Simulation summary

Calculations on an orthorhombic SrIn2Bi(001) slab (Pmmn, no. 59) (15.2-Å-thick slab) with HSE06 yield a calculated band gap of 0.0 eV. With r2SCAN, we obtain for Nb(Ta) in triclinic Zr2TaMoC4 (P1, no. 1) (on 1 of 4 sublattice sites) (remark: doubtful: the cells may differ in a second way, such as a distortion that only some of them made, so their differences needn't come from the stated change) a lattice constant a of 3.227 Å, a lattice constant b of 5.565 Å, a lattice constant c of 5.581 Å, a mean distance from the doped site to its 6 nearest neighbours of 2.260 Å and a change in volume per atom of 0.256 %. With rev-vdW-DF2, we obtain for a (100) film of LaIrAl3 (about 9 Å thick) a work function of 3.9 eV. With BEEF-vdW, we obtain for a tetragonal CaY2O2(100) slab (I4/mmm, no. 139) (9.7-Å-thick slab) (remark: doubtful) a density of states within about 0.2 eV of the Fermi level of 0.644 states/eV per atom. Calculations on a hexagonal Sc2FeCo3(10-10) slab (P63/mmc, no. 194) (12.6-Å-thick slab) with PET-OMat-S (machine-learned potential) yield a surface energy of 1.8 J/m². With HSE06, we obtain for Vac(O)^{0} (4-fold site) in hexagonal LaLuO3 (P63/mmc, no. 194) (30-atom cell, chemical potentials of the pure elements) (remark: doubtful: it includes the strain energy of another functional's geometry) a formation energy of 6.8 eV. Calculations on Ge(Sb) in tetragonal ScPd6Sb (P4/mmm, no. 123) (on 1 of 4 sublattice sites) with r2SCAN yield a density of states within about 0.4 eV of the Fermi level of 0.398 states/eV per atom. With rev-vdW-DF2, we obtain for a (001) thin film of LaPdIn2 (ca. 11 Å thick) a work function of 4.0 eV. With HSE03, we obtain for rhombohedral Nb3Mo3AgAl (R3, no. 146) a density of states within about 0.4 eV of the Fermi level of 0.884 states/eV per atom. With PET-OMAD-S (machine-learned potential), we obtain for Si(As) in cubic Cu3AsSe4 (P-43m, no. 215) (on 1 of 8 sublattice sites) a substitution energy of -1.1 eV. With r2SCAN, we obtain for Rh(Mo) (site 1 of 2) in hexagonal MoN (P63/mmc, no. 194) (on 1 of 16 sublattice sites) a density of states within about 0.4 eV of the Fermi level of 0.406 states/eV per atom. Calculations on a (110) thin film of Ti2NbSb (thickness ≈ 10 Å, indices referred to the ordered cell, P substituted for the outermost Sb) with PBEsol yield a density of states within about 0.2 eV of the Fermi level of 1.102 states/eV per atom. Calculations on the (11-20) surface of GaAl3N2P2 (P3m1) (5.2 Å film) with r²SCAN+rVV10 yield a surface energy of 1.0 J/m². With SevenNet-0 (machine-learned potential), we obtain for the (100) surface of wurtzite-derived Mg2SbN3 (Cmc21) (5.1 Å film) a surface energy of 1.2 J/m². With HSE06, we obtain for a tetragonal Cs2MgBr4(100) slab (I4/mmm, no. 139) (10.7-Å-thick slab) an ionization potential of 6.1 eV. Calculations on tetragonal ZnSe (P42/mnm, no. 136) with r2SCAN yield a median energy of the optical transitions of 5.857 eV. With HSE06, we obtain for rhombohedral Pb2SeTe (R3m, no. 160) a lattice constant a of 4.380 Å, a lattice constant c of 24.11 Å, a density of 7.724 g/cm³, a mean distance to the nearest neighbour of 3.013 Å and a shortest distance between two atoms of 2.938 Å. Calculations on a tetragonal LiLuF4(001) slab (I41/a, no. 88) (10.5-Å-thick slab) with WC yield an ionization potential of 8.6 eV. Calculations on monoclinic Ge9Si5 (Cm, no. 8) with r2SCAN yield a lattice constant a of 6.835 Å, a lattice constant b of 3.946 Å and a lattice constant c of 22.66 Å. Calculations on the (110) surface of RuCo4Al5 (P4/mmm) (8.1 Å film) with r2SCAN yield a surface energy of 2.4 J/m². Calculations on Vac(Ga)^{0} (5-fold site) in tetragonal La2Au4Ga3Sb (P-4m2, no. 115) (simulation box of 30 atoms) with PBEsol yield a density of states within about 0.4 eV of the Fermi level of 0.510 states/eV per atom. Calculations on monoclinic Be2Mg4Te3Se2S (Cm, no. 8) with r²SCAN+D4 yield a volume of 25 Å³ per atom. Calculations on Pt(Ni) in orthorhombic PdNi2 (Immm, no. 71) (x_Pt = 5.56%) with PBEsol yield a lattice constant a of 2.613 Å, a lattice constant b of 3.557 Å, a lattice constant c of 7.811 Å, a mean distance from the doped site to its 12 nearest neighbours of 2.604 Å and a change in volume per atom of 1.687 %. Calculations on tetragonal ThZr3N4I4 (I4mm, no. 107) with rev-vdW-DF2 yield a density of 6.399 g/cm³, a mean distance to the nearest neighbour of 2.554 Å, a lattice constant a of 5.479 Å, a lattice constant c of 18.49 Å, a mean distance from Th to its 4 nearest neighbours of 2.322 Å and a mean distance from Zr to its 4 nearest neighbours of 2.142 Å.